Simulation summary

r2SCAN+rVV10 gives CuGaCOCl4 (space group P-1) a bulk modulus B of 12 GPa.